Relaxed structures from a DFT study of an O vacancy holding one H in amorphous In-Ga-Mg oxide (In:Ga:Mg = 1:1:1)

They can include metastable forms and reference structures, such as a clean host or a free molecule. Learned potentials proposed many of the starting structures, and made any amorphous part.

A periodic cell (Ga22HIn22Mg22O87, charge -1), relaxed in HSE06:
154
Lattice="12.3626 0 0 0 12.3626 0 0 0 12.3626" pbc="T T T"
O 4.903 3.501 0.326
Mg 2.747 3.024 0.46
Ga 5.035 5.393 0.591
O 6.755 5.942 0.664
Ga 0.149 8.085 0.812
In 3.095 9.373 0.753
O 0.101 6.251 0.928
O 5.93 0.894 1.028
Ga 10.674 5.385 0.962
O 9.055 4.437 1.061
O 4.963 8.381 1.065
O 10.908 8.961 1.125
In 6.757 9.591 1.162
Mg 4.348 12.136 1.226
Mg 11.24 10.925 1.324
O 8.337 8.247 1.468
O 0.734 11.558 1.458
Mg 12.324 2.997 1.593
O 8.073 11.156 1.714
O 3.504 1.531 1.757
O 1.664 8.402 1.821
O 9.873 1.867 1.947
Ga 5.234 2.44 1.909
In 7.952 0.899 1.969
O 1.786 3.717 1.996
Mg 1.987 5.654 1.95
O 3.996 5.991 1.985
Mg 7.895 6.134 2.198
O 3.492 10.777 2.505
O 7.043 2.635 2.574
O 9.919 6.444 2.587
Ga 9.88 8.275 2.566
O 11.372 4.431 2.683
Ga 4.905 7.506 2.773
Mg 9.407 3.667 2.881
Ga 1.764 11.288 2.961
O 6.067 9.509 3.214
O 10.686 11.249 3.152
O 0.094 1.958 3.275
In 2.252 2.175 3.348
Ga 8.841 10.933 3.344
H 5.534 12.207 3.397
Ga 11.619 6.172 3.5
O 6.523 6.961 3.511
O 4.789 3.271 3.574
O 1.175 6.228 3.697
O 11.589 8.074 3.667
Mg 1.379 8.265 3.747
In 10.684 0.958 3.788
O 7.991 4.743 3.881
O 3.593 8.104 3.894
Ga 4.972 10.809 3.868
O 9.105 9.263 4.024
O 8.528 0.223 4.056
Ga 6.618 3.371 4.236
O 0.772 10.329 4.21
O 2.015 0.254 4.256
Mg 12.038 3.558 4.392
Mg 11.158 9.782 4.549
O 10.147 2.856 4.686
Mg 7.233 8.889 4.719
O 1.971 3.478 4.977
Mg 3.982 4.399 5.009
Ga 7.15 5.984 4.989
O 11.573 5.352 5.228
Ga 0.809 11.825 5.443
O 5.914 4.737 5.514
O 4.109 10.519 5.493
O 7.364 2.325 5.614
Ga 3.493 8.767 5.577
O 11.536 0.282 5.678
In 4.337 1.001 5.715
O 1.73 8.241 5.749
O 6.845 10.643 5.668
Mg 7.514 0.202 5.763
In 1.292 5.998 5.807
O 7.492 7.418 6.02
Ga 8.987 3.115 6.083
O 3.315 5.855 6.201
O 10.996 9.665 6.486
O 4.119 3.195 6.673
Ga 2.262 3.028 6.784
O 8.671 4.846 6.797
In 10.534 5.973 6.863
O 1.296 11.041 6.991
O 4.383 8.447 7.156
In 0.462 9.016 7.172
In 5.545 10.436 7.247
O 0.944 4.182 7.278
O 8.54 0.162 7.394
O 0.134 6.852 7.4
O 5.571 0.337 7.548
O 2.541 1.354 7.485
In 5.778 4.045 7.52
In 10.543 0.483 7.583
O 10.002 2.626 7.606
Ga 4.026 6.714 7.673
O 9.729 7.482 7.943
In 7.572 7.093 8.076
In 9.704 9.606 8.132
Mg 11.833 3.251 8.25
O 5.677 6.032 8.168
O 7.675 9.219 8.412
O 12.266 1.33 8.54
O 7.079 2.903 8.597
Mg 7.207 0.774 8.69
Mg 0.809 5.52 8.74
In 1.434 12.212 8.651
O 10.814 4.952 8.753
In 4.239 1.362 8.889
In 8.848 4 8.983
O 2.727 6.389 9.032
O 10.603 11.271 9.01
O 0.865 9.415 9.13
O 5.43 10.331 9.302
O 4.42 3.415 9.526
O 8.296 5.97 9.702
O 3.187 12.199 9.693
O 0.59 3.711 9.922
In 10.452 6.749 9.918
Ga 7.08 9.983 10.01
Mg 3.486 5.013 10.316
In 1.849 7.992 10.256
O 10.199 8.808 10.28
O 7.864 11.687 10.255
O 5.881 1.166 10.368
O 0.269 6.453 10.413
In 11.764 10.233 10.531
In 12.287 1.856 10.68
Mg 4.113 10.774 10.665
O 0.567 12.062 10.689
O 10.261 1.668 10.759
In 6.092 3.204 10.792
O 8.081 3.634 11.01
Ga 9.463 0.017 11.063
O 3.597 8.798 11.095
O 4.858 5.96 11.209
O 7.198 8.764 11.375
Ga 0.534 4.873 11.459
Mg 5.371 7.788 11.523
Ga 6.617 0.153 11.74
O 0.759 9.056 11.749
Mg 8.167 5.457 11.782
O 2.311 4.749 11.872
O 9.889 6.51 11.934
O 10.5 11.21 11.949
Mg 9.268 8.447 12.072
O 8.25 0.954 12.207
O 5.673 10.972 12.172
O 1.219 1.75 12.337
Mg 9.393 2.734 12.322
O 11.545 3.899 12.316
O 3.062 11.355 12.298
Ga 1.498 12.271 12.284

A periodic cell (Ga22In22Mg22O88), relaxed in r2SCAN:
154
Lattice="12.3626 0 0 0 12.3626 0 0 0 12.3626" pbc="T T T"
O 1.14 1.702 0.004
Ga 1.464 12.223 0
O 4.866 3.372 0.332
Mg 2.695 2.967 0.434
Ga 5.024 5.217 0.595
O 6.654 6.064 0.646
Ga 0.148 8.078 0.839
In 3.115 9.301 0.806
O 0.073 6.238 0.945
O 8.982 4.473 1.04
Ga 10.641 5.373 0.964
O 5.951 0.739 1.137
O 10.917 8.977 1.141
In 6.813 9.653 1.108
O 5.011 8.409 1.183
Mg 4.334 12.048 1.208
Mg 11.175 10.97 1.385
O 8.341 8.223 1.498
O 8.33 11.133 1.509
Mg 12.193 2.887 1.583
O 0.773 11.552 1.593
O 3.434 1.428 1.696
In 8.003 0.868 1.909
O 9.92 1.885 1.885
Ga 5.215 2.3 1.898
Mg 1.905 5.603 1.889
O 1.674 8.352 1.869
O 1.692 3.667 1.951
O 3.961 5.906 1.959
Mg 7.893 6.227 2.159
O 7.069 2.647 2.51
O 9.934 6.449 2.59
Ga 9.902 8.287 2.595
O 11.322 4.384 2.682
O 3.662 10.841 2.662
Mg 9.316 3.656 2.839
Ga 4.829 7.376 2.758
Ga 1.908 11.305 3.057
O 6.492 10.065 3.177
O 10.598 11.218 3.217
O 0.066 1.855 3.303
In 2.199 2.149 3.275
Ga 8.653 10.86 3.302
O 4.705 3.174 3.483
Ga 11.607 6.139 3.5
O 6.504 7.155 3.519
O 1.17 6.197 3.689
O 11.599 8.073 3.728
In 10.599 0.895 3.799
O 7.907 4.809 3.793
Mg 1.325 8.257 3.782
O 3.674 8.165 3.925
O 8.414 0.2 3.994
Ga 6.543 3.389 4.124
O 9.108 9.231 4.055
Ga 5.175 10.899 4.138
O 0.801 10.396 4.241
Mg 11.974 3.489 4.381
O 2.203 0.307 4.478
O 5.421 0.341 4.464
O 10.036 2.818 4.645
Mg 11.087 9.807 4.594
Mg 7.241 8.83 4.67
O 1.912 3.435 4.928
Mg 3.877 4.312 4.88
Ga 7.083 6.013 4.933
O 11.544 5.289 5.228
O 5.77 4.793 5.312
Ga 0.772 11.845 5.493
Mg 7.213 0.259 5.618
Ga 3.47 8.778 5.626
O 4.014 10.573 5.646
O 11.51 0.304 5.703
O 7.208 2.481 5.665
O 6.701 10.49 5.674
In 1.257 5.929 5.805
O 1.73 8.191 5.76
In 3.991 0.606 5.906
O 7.489 7.386 6.013
Ga 8.937 3.088 6.081
O 3.26 5.651 6.229
O 4.147 2.882 6.393
O 10.97 9.709 6.554
Ga 2.274 2.971 6.724
O 8.593 4.813 6.813
In 10.485 5.939 6.852
O 1.297 10.974 6.983
O 4.41 8.304 7.142
O 8.396 0.185 7.245
In 5.87 3.817 7.194
In 0.431 8.961 7.19
O 0.956 4.092 7.288
O 2.49 1.213 7.362
O 0.102 6.805 7.4
In 5.593 10.233 7.351
O 5.428 0.279 7.517
In 10.426 0.445 7.57
O 9.965 2.589 7.584
Ga 4.04 6.548 7.644
O 9.691 7.454 7.946
O 5.684 5.791 8.052
In 7.525 6.983 8.054
Mg 11.817 3.178 8.246
In 9.639 9.578 8.177
O 7.58 9.163 8.424
O 12.239 1.247 8.533
Mg 7.127 0.724 8.649
O 7.013 2.848 8.597
O 10.797 4.9 8.738
Mg 0.782 5.463 8.736
In 1.352 12.074 8.696
In 4.169 1.28 8.966
In 8.82 3.941 9.006
O 2.714 6.336 9.017
O 10.448 11.315 9.097
O 0.862 9.422 9.153
O 5.375 10.272 9.362
O 4.22 3.318 9.451
O 8.272 5.947 9.718
O 3.127 12.089 9.707
O 0.586 3.664 9.931
In 10.427 6.715 9.916
Ga 7.03 9.933 10.067
O 7.799 11.659 10.219
Mg 3.402 4.933 10.283
In 1.852 7.943 10.275
O 10.174 8.798 10.28
O 5.818 1.185 10.381
O 0.245 6.419 10.406
In 5.991 3.313 10.635
In 11.741 10.201 10.58
O 10.197 1.69 10.659
In 12.244 1.794 10.678
Mg 4.063 10.667 10.709
O 0.553 12.013 10.74
O 8.002 3.64 11.002
Ga 9.45 12.35 10.972
O 4.959 5.675 11.138
O 3.639 8.635 11.178
O 7.216 8.708 11.417
Ga 0.493 4.835 11.46
Ga 6.592 0.162 11.717
Mg 5.497 7.555 11.684
Mg 8.122 5.461 11.777
O 0.775 9.029 11.773
O 2.28 4.759 11.901
O 9.867 6.511 11.94
O 10.528 11.27 11.954
O 8.223 0.969 12.137
Mg 9.286 8.443 12.105
O 5.656 10.952 12.115
Mg 9.345 2.742 12.263
O 11.477 3.883 12.301
O 3.017 11.254 12.341

A periodic cell (Ga22HIn22Mg22O87, charge +1), relaxed in r2SCAN:
154
Lattice="12.3626 0 0 0 12.3626 0 0 0 12.3626" pbc="T T T"
O 1.122 1.74 0.038
O 4.859 3.438 0.365
Mg 2.695 2.986 0.456
Ga 5.003 5.294 0.585
O 6.658 6.059 0.682
In 3.006 9.333 0.73
Ga 0.146 8.133 0.887
Ga 10.659 5.43 0.955
O 0.094 6.295 0.971
O 5.964 0.759 1.136
O 9.008 4.505 1.056
In 6.796 9.665 1.146
O 4.945 8.437 1.2
O 10.907 9.011 1.195
Mg 4.319 12.072 1.18
Mg 11.047 11.011 1.412
O 8.332 8.257 1.506
O 0.634 11.563 1.512
Mg 12.231 2.933 1.584
O 8.29 11.162 1.568
O 3.482 1.474 1.752
Ga 5.224 2.327 1.838
In 7.996 0.916 1.911
O 9.878 1.925 1.929
Mg 1.889 5.592 1.938
O 1.724 3.66 2.01
O 1.621 8.512 1.988
O 3.992 5.865 2.08
Mg 7.937 6.226 2.141
O 6.974 2.699 2.529
O 9.942 6.48 2.568
Ga 9.856 8.323 2.629
O 3.461 10.817 2.553
O 11.359 4.426 2.698
Ga 4.935 7.333 2.722
Mg 9.428 3.725 2.848
Ga 1.668 11.257 2.99
O 6.36 10.124 3.221
O 0.02 1.913 3.312
In 2.141 2.109 3.33
O 10.517 11.289 3.267
Ga 8.583 10.942 3.37
Ga 11.566 6.164 3.54
O 6.604 7.165 3.493
O 4.701 3.022 3.689
O 1.13 6.279 3.706
In 10.575 0.946 3.838
O 8.038 4.84 3.828
Mg 1.068 8.351 3.844
O 11.453 8.082 3.852
Ga 4.669 10.229 3.864
O 8.293 0.275 4.044
O 4.083 8.394 4.008
O 9.036 9.294 4.064
H 4.646 2.164 4.2
Ga 6.738 3.456 4.176
O 0.628 10.358 4.244
O 2.009 0.209 4.328
Mg 11.982 3.526 4.404
O 10.054 2.86 4.67
Mg 7.22 8.913 4.749
Mg 10.959 9.858 4.665
Ga 7.168 6.073 4.929
O 2.006 3.474 4.954
Mg 3.911 4.435 5.038
O 5.854 4.818 5.239
O 11.535 5.302 5.259
Ga 0.713 11.828 5.488
O 4.04 10.471 5.62
O 11.484 0.339 5.727
In 4.145 0.435 5.683
O 7.268 2.499 5.712
O 1.701 8.251 5.716
Mg 7.358 0.157 5.839
In 1.271 5.949 5.815
Ga 3.475 8.603 5.77
O 6.891 10.547 5.818
O 7.486 7.431 6.044
Ga 9.004 3.115 6.137
O 3.345 6.045 6.075
O 10.95 9.786 6.619
O 4.139 3.313 6.717
Ga 2.324 2.958 6.753
O 8.58 4.833 6.846
In 10.5 5.984 6.882
O 1.276 10.997 6.987
In 6.052 3.901 7.198
In 0.416 9 7.206
O 2.619 1.201 7.264
O 1.018 4.152 7.275
O 4.418 8.347 7.31
O 8.513 0.217 7.388
O 0.132 6.846 7.402
In 5.646 10.256 7.378
O 5.576 0.255 7.486
In 10.523 0.493 7.637
O 10.031 2.641 7.621
Ga 4.089 6.547 7.717
O 9.718 7.503 7.969
O 5.745 5.826 8.076
In 7.564 7.019 8.092
Mg 11.875 3.247 8.239
In 9.637 9.647 8.239
O 12.329 1.326 8.515
O 7.605 9.164 8.481
O 7.066 2.847 8.64
Mg 7.18 0.704 8.733
Mg 0.81 5.501 8.748
In 1.447 12.161 8.654
In 4.257 1.341 8.827
O 10.835 4.945 8.752
O 2.733 6.304 9.025
In 8.874 3.945 9.068
O 0.865 9.416 9.173
O 10.47 11.382 9.183
O 5.399 10.298 9.394
O 4.215 3.26 9.694
O 8.316 5.953 9.739
O 3.2 12.184 9.665
O 0.629 3.72 9.941
In 10.451 6.758 9.935
Ga 7.035 9.93 10.1
Mg 3.4 4.922 10.35
In 1.878 7.952 10.264
O 10.205 8.84 10.31
O 7.836 11.63 10.271
O 5.871 1.116 10.365
O 0.268 6.46 10.419
In 11.792 10.234 10.605
O 10.226 1.731 10.657
In 12.279 1.847 10.666
In 6.043 3.201 10.676
Mg 4.069 10.761 10.694
O 0.577 12.065 10.691
Ga 9.508 12.36 10.934
O 8.011 3.659 11.051
O 3.631 8.725 11.147
O 4.826 5.872 11.208
Ga 0.509 4.882 11.475
O 7.203 8.724 11.46
Ga 6.644 0.123 11.724
Mg 5.416 7.687 11.658
Mg 8.116 5.497 11.785
O 0.849 9.046 11.823
O 2.271 4.795 11.983
O 9.872 6.554 11.953
O 10.544 11.287 11.961
O 8.256 0.978 12.143
Mg 9.288 8.482 12.12
O 5.635 10.966 12.169
Mg 9.366 2.764 12.281
O 11.494 3.933 12.316
O 2.983 11.323 12.317
Ga 1.416 12.258 12.339

A periodic cell (Ga22HIn22Mg22O87, charge +1), relaxed in HSE06:
154
Lattice="12.3626 0 0 0 12.3626 0 0 0 12.3626" pbc="T T T"
O 1.134 1.73 0.011
O 4.869 3.455 0.362
Mg 2.69 2.983 0.463
Ga 5.002 5.313 0.578
O 6.67 6.033 0.678
In 3.01 9.348 0.726
Ga 0.144 8.156 0.906
O 9.025 4.495 1.044
Ga 10.666 5.44 0.951
O 0.085 6.33 1.043
O 5.951 0.777 1.128
O 4.938 8.452 1.198
O 10.897 9.017 1.195
In 6.791 9.667 1.152
Mg 4.311 12.09 1.19
Mg 11.068 11.006 1.4
O 8.326 8.266 1.5
O 0.64 11.573 1.505
Mg 12.232 2.96 1.594
O 8.257 11.178 1.567
O 3.483 1.496 1.772
Ga 5.222 2.346 1.835
In 7.977 0.922 1.923
O 9.853 1.92 1.947
O 1.719 3.656 2.012
Mg 1.878 5.583 1.954
O 1.611 8.592 1.994
O 3.978 5.889 2.06
Mg 7.931 6.233 2.134
O 6.966 2.689 2.542
O 9.93 6.48 2.566
Ga 9.852 8.319 2.619
O 3.462 10.835 2.559
O 11.349 4.433 2.703
Ga 4.919 7.346 2.718
Mg 9.419 3.732 2.843
Ga 1.662 11.246 2.986
O 6.352 10.114 3.229
O 10.522 11.3 3.246
O 0.004 1.935 3.319
In 2.122 2.109 3.338
Ga 8.604 10.946 3.35
Ga 11.573 6.175 3.52
O 6.585 7.164 3.482
O 4.719 3.048 3.691
O 1.137 6.287 3.714
In 10.571 0.951 3.833
O 8.024 4.845 3.82
O 11.456 8.084 3.824
Mg 1.068 8.354 3.844
Ga 4.663 10.23 3.86
O 8.297 0.261 4.044
O 4.071 8.401 4.007
O 9.04 9.303 4.049
H 4.648 2.2 4.194
Ga 6.74 3.459 4.184
O 0.622 10.356 4.244
O 1.972 0.211 4.312
Mg 11.936 3.538 4.401
O 10.041 2.856 4.679
Mg 10.964 9.853 4.65
Mg 7.23 8.927 4.758
Ga 7.152 6.083 4.91
O 2.047 3.462 4.956
Mg 3.922 4.431 5.061
O 11.538 5.317 5.249
O 5.861 4.822 5.255
Ga 0.699 11.82 5.482
O 4.05 10.476 5.618
O 11.458 0.311 5.719
In 4.167 0.46 5.705
O 7.267 2.509 5.715
O 1.704 8.26 5.716
Mg 7.381 0.132 5.835
In 1.273 5.95 5.809
Ga 3.472 8.623 5.767
O 6.892 10.54 5.847
O 7.496 7.424 6.033
O 3.333 6.031 6.091
Ga 9.001 3.1 6.153
O 10.953 9.73 6.599
O 4.15 3.32 6.739
Ga 2.337 2.966 6.756
O 8.607 4.822 6.86
In 10.521 5.964 6.89
O 1.25 11.007 6.995
In 6.053 3.914 7.207
In 0.42 8.992 7.199
O 2.63 1.22 7.294
O 1.013 4.139 7.266
O 4.413 8.35 7.298
O 8.511 0.246 7.384
O 0.147 6.832 7.39
In 5.63 10.263 7.382
O 5.559 0.256 7.508
In 10.518 0.477 7.636
O 10.032 2.631 7.636
Ga 4.088 6.554 7.717
O 9.731 7.475 7.968
O 5.752 5.842 8.064
In 7.578 7.018 8.08
Mg 11.875 3.233 8.24
In 9.663 9.607 8.232
O 12.317 1.306 8.514
O 7.636 9.149 8.49
O 7.069 2.861 8.636
In 1.458 12.175 8.643
Mg 7.179 0.714 8.722
Mg 0.823 5.494 8.734
O 10.836 4.939 8.757
In 4.256 1.342 8.851
O 2.742 6.303 9.033
In 8.868 3.964 9.05
O 10.486 11.339 9.141
O 0.85 9.368 9.165
O 5.412 10.281 9.393
O 4.245 3.26 9.713
O 8.32 5.953 9.729
O 3.201 12.177 9.66
O 0.615 3.675 9.925
In 10.454 6.744 9.937
Ga 7.056 9.93 10.091
In 1.867 7.938 10.271
O 10.216 8.818 10.308
O 7.846 11.631 10.282
O 5.884 1.109 10.364
Mg 3.426 4.927 10.358
O 0.275 6.427 10.42
In 11.789 10.223 10.584
O 10.244 1.701 10.707
In 12.28 1.809 10.655
In 6.066 3.175 10.68
Mg 4.078 10.762 10.691
O 0.586 12.043 10.679
O 8.021 3.655 11.036
Ga 9.491 12.359 10.982
O 3.605 8.742 11.149
O 4.797 5.928 11.228
Ga 0.52 4.832 11.435
O 7.193 8.739 11.464
Mg 5.393 7.729 11.647
Ga 6.638 0.118 11.732
Mg 8.124 5.488 11.783
O 0.829 9.029 11.813
O 9.874 6.549 11.947
O 2.267 4.763 11.961
O 10.55 11.265 11.951
Mg 9.284 8.473 12.115
O 8.244 0.979 12.158
O 5.633 10.971 12.181
Mg 9.36 2.759 12.288
O 11.513 3.955 12.33
O 2.991 11.33 12.321
Ga 1.419 12.251 12.328

A periodic cell (Ga22HIn22Mg22O87, charge +1), relaxed in r2SCAN:
154
Lattice="12.3626 0 0 0 12.3626 0 0 0 12.3626" pbc="T T T"
O 1.125 1.728 0.011
O 4.907 3.429 0.344
Mg 2.719 2.963 0.457
Ga 5.013 5.281 0.579
O 6.668 6.068 0.67
In 3.064 9.316 0.702
O 9.034 4.479 1.023
Ga 10.678 5.426 0.96
Ga 0.128 8.234 0.967
In 6.823 9.696 1.124
O 5.98 0.77 1.179
O 0.111 6.416 1.168
O 4.979 8.458 1.189
O 10.862 9.056 1.188
Mg 4.308 12.108 1.2
Mg 10.888 11.068 1.387
O 8.317 8.246 1.483
O 0.523 11.591 1.48
Mg 12.223 2.879 1.591
O 8.396 11.139 1.564
O 3.501 1.497 1.738
In 8.043 0.891 1.907
O 9.986 1.869 1.882
Ga 5.284 2.377 1.899
Mg 1.897 5.542 1.927
O 1.714 3.636 1.988
O 3.949 5.953 1.988
O 1.543 8.932 2.102
Mg 7.927 6.213 2.152
O 7.165 2.688 2.509
O 9.929 6.462 2.558
Ga 9.838 8.298 2.607
O 3.465 10.852 2.567
O 11.348 4.397 2.677
Ga 4.949 7.345 2.711
Mg 9.348 3.66 2.813
Ga 1.551 10.883 2.81
O 6.391 10.152 3.206
In 2.235 2.121 3.316
O 10.543 11.254 3.303
O 0.1 1.891 3.36
Ga 8.601 10.914 3.387
O 4.84 3.231 3.522
Ga 11.608 6.143 3.47
O 6.598 7.176 3.507
O 1.194 6.274 3.699
In 10.632 0.922 3.823
O 8.003 4.842 3.802
O 11.471 8.047 3.811
Mg 1.075 8.284 3.906
Ga 4.693 10.256 3.852
O 8.344 0.252 4.037
O 4.068 8.407 3.971
Ga 6.659 3.455 4.13
O 9.037 9.255 4.061
O 1.982 0.096 4.268
O 0.602 10.292 4.296
Mg 11.946 3.51 4.38
O 10.041 2.827 4.635
H 2.845 12.133 4.597
Mg 10.95 9.787 4.662
Mg 7.219 8.903 4.767
O 2.094 3.443 4.947
Mg 3.993 4.38 4.941
Ga 7.198 6.068 4.938
O 11.573 5.295 5.224
O 5.885 4.861 5.327
Ga 0.672 11.729 5.506
O 4.035 10.481 5.584
O 11.518 0.339 5.73
In 4.566 1.049 5.7
O 7.244 2.483 5.681
O 1.743 8.2 5.748
Ga 3.489 8.67 5.745
Mg 7.466 0.119 5.817
In 1.307 5.902 5.805
O 6.902 10.554 5.821
O 7.542 7.429 6.044
Ga 8.983 3.093 6.101
O 3.359 5.872 6.135
O 4.265 3.123 6.597
O 10.991 9.767 6.613
Ga 2.37 2.979 6.755
O 8.603 4.819 6.824
In 10.515 5.963 6.851
O 1.307 10.959 7.004
In 6.086 3.957 7.225
In 0.441 8.955 7.227
O 1.045 4.144 7.258
O 4.424 8.347 7.271
In 5.545 10.377 7.313
O 8.534 0.235 7.395
O 2.633 1.269 7.358
O 0.144 6.817 7.383
O 5.614 0.349 7.51
In 10.537 0.49 7.631
O 10.052 2.639 7.576
Ga 4.097 6.561 7.698
O 9.756 7.483 7.96
O 5.753 5.862 8.12
In 7.584 7.042 8.097
Mg 11.895 3.225 8.205
In 9.67 9.622 8.236
O 12.326 1.304 8.502
O 7.647 9.166 8.481
O 7.1 2.871 8.635
In 1.489 12.19 8.624
Mg 7.205 0.758 8.734
O 10.87 4.93 8.735
Mg 0.821 5.494 8.727
In 4.253 1.35 8.89
O 2.74 6.31 9.022
In 8.911 3.943 9.051
O 0.869 9.355 9.199
O 10.479 11.368 9.165
O 5.397 10.34 9.342
O 4.263 3.324 9.602
O 8.348 5.955 9.734
O 3.21 12.175 9.694
O 0.654 3.659 9.9
In 10.478 6.738 9.929
Ga 7.035 9.961 10.05
O 7.816 11.669 10.241
Mg 3.432 4.938 10.329
In 1.899 7.911 10.289
O 10.246 8.82 10.306
O 5.87 1.174 10.388
O 0.291 6.413 10.435
O 10.225 1.732 10.625
In 12.279 1.795 10.64
In 11.816 10.222 10.599
In 6.054 3.266 10.676
Mg 4.09 10.756 10.696
O 0.599 12.038 10.669
Ga 9.499 12.354 10.884
O 8.039 3.659 11.031
O 3.674 8.704 11.135
O 4.876 5.845 11.188
Ga 0.55 4.796 11.406
O 7.214 8.767 11.433
Ga 6.633 0.168 11.737
Mg 5.487 7.653 11.663
Mg 8.154 5.485 11.788
O 0.913 9.008 11.868
O 10.537 11.284 11.904
O 2.295 4.774 11.96
O 9.908 6.554 11.956
O 8.273 0.967 12.14
Mg 9.291 8.477 12.098
O 5.64 10.997 12.165
Mg 9.366 2.745 12.261
O 11.543 3.971 12.324
O 2.977 11.314 12.336
Ga 1.399 12.242 12.342

A periodic cell (Ga22HIn22Mg22O87, charge +1), relaxed in HSE06:
154
Lattice="12.3626 0 0 0 12.3626 0 0 0 12.3626" pbc="T T T"
O 4.923 3.448 0.343
Mg 2.712 2.966 0.463
Ga 5.013 5.302 0.572
O 6.678 6.054 0.663
In 3.055 9.331 0.683
O 9.041 4.467 1.01
Ga 10.674 5.425 0.957
Ga 0.131 8.235 0.969
In 6.813 9.696 1.13
O 5.968 0.792 1.176
O 0.104 6.426 1.202
O 4.96 8.475 1.185
O 10.867 9.054 1.186
Mg 4.303 12.128 1.212
Mg 10.934 11.058 1.373
O 8.316 8.262 1.478
O 0.545 11.595 1.473
Mg 12.215 2.905 1.602
O 8.353 11.153 1.56
O 3.499 1.522 1.761
In 8.028 0.894 1.916
O 9.968 1.859 1.897
Ga 5.285 2.399 1.902
Mg 1.894 5.543 1.945
O 1.702 3.641 1.988
O 3.943 5.965 1.98
Mg 7.92 6.228 2.144
O 1.553 8.942 2.093
O 7.172 2.683 2.52
O 9.921 6.467 2.548
Ga 9.84 8.299 2.596
O 3.461 10.875 2.579
O 11.327 4.405 2.679
Ga 4.93 7.357 2.704
Mg 9.322 3.656 2.803
Ga 1.56 10.885 2.809
O 6.377 10.14 3.215
In 2.21 2.133 3.319
O 10.551 11.261 3.275
O 0.082 1.914 3.373
Ga 8.625 10.914 3.359
O 4.865 3.257 3.523
Ga 11.608 6.152 3.457
O 6.578 7.182 3.496
O 1.191 6.275 3.71
In 10.624 0.923 3.819
O 7.989 4.856 3.794
O 11.475 8.053 3.786
Ga 4.683 10.253 3.85
Mg 1.076 8.285 3.898
O 8.353 0.232 4.038
O 4.051 8.411 3.966
O 9.043 9.264 4.048
Ga 6.668 3.464 4.135
O 1.97 0.115 4.285
O 0.607 10.3 4.287
Mg 11.879 3.521 4.374
O 10.015 2.816 4.64
Mg 10.957 9.785 4.649
H 2.837 12.17 4.606
Mg 7.229 8.92 4.777
Ga 7.178 6.084 4.918
O 2.146 3.431 4.95
Mg 4.009 4.374 4.958
O 11.566 5.304 5.217
O 5.892 4.868 5.343
Ga 0.664 11.725 5.506
O 4.037 10.473 5.585
O 11.49 0.303 5.722
In 4.604 1.078 5.7
O 7.24 2.494 5.682
O 1.739 8.209 5.74
Ga 3.484 8.667 5.739
Mg 7.493 0.077 5.814
In 1.306 5.897 5.8
O 6.896 10.544 5.853
O 7.549 7.425 6.035
Ga 8.977 3.075 6.12
O 3.349 5.865 6.144
O 4.281 3.128 6.624
O 10.996 9.715 6.595
Ga 2.384 2.988 6.758
O 8.625 4.804 6.842
In 10.533 5.942 6.862
O 1.28 10.971 7.017
In 6.094 3.972 7.233
O 1.042 4.135 7.249
In 0.445 8.945 7.22
O 4.408 8.346 7.265
In 5.506 10.4 7.307
O 8.534 0.262 7.391
O 2.63 1.301 7.406
O 0.16 6.802 7.371
O 5.597 0.353 7.527
In 10.534 0.478 7.634
O 10.054 2.63 7.588
Ga 4.097 6.563 7.699
O 9.771 7.456 7.96
O 5.76 5.875 8.11
In 7.598 7.041 8.087
Mg 11.896 3.216 8.209
In 9.701 9.583 8.233
O 12.312 1.289 8.507
O 7.691 9.142 8.501
O 7.102 2.879 8.631
In 1.497 12.208 8.619
Mg 7.202 0.762 8.724
O 10.868 4.922 8.742
Mg 0.833 5.487 8.719
In 4.252 1.355 8.903
In 8.902 3.961 9.034
O 2.749 6.305 9.028
O 10.494 11.331 9.131
O 0.851 9.312 9.192
O 5.414 10.327 9.333
O 4.288 3.318 9.637
O 8.352 5.954 9.725
O 3.215 12.167 9.682
O 0.638 3.632 9.894
In 10.482 6.724 9.932
Ga 7.055 9.96 10.037
O 7.827 11.669 10.248
Mg 3.453 4.942 10.341
In 1.895 7.901 10.286
O 10.263 8.798 10.307
O 5.879 1.16 10.386
O 0.299 6.393 10.431
In 12.281 1.775 10.636
In 11.816 10.214 10.578
O 10.242 1.7 10.671
In 6.074 3.228 10.688
Mg 4.107 10.762 10.688
O 0.606 12.022 10.662
Ga 9.487 12.35 10.925
O 8.046 3.655 11.017
O 3.653 8.727 11.125
O 4.838 5.909 11.21
Ga 0.557 4.771 11.388
O 7.202 8.785 11.437
Ga 6.629 0.162 11.745
Mg 5.462 7.697 11.652
Mg 8.156 5.478 11.784
O 2.294 4.747 11.942
O 0.91 8.993 11.863
O 10.541 11.259 11.897
O 9.905 6.547 11.95
Mg 9.286 8.469 12.091
O 8.262 0.966 12.153
O 5.639 11.004 12.178
Mg 9.36 2.738 12.262
O 11.557 3.984 12.335
O 2.988 11.324 12.34
Ga 1.408 12.24 12.328
O 1.139 1.72 12.352
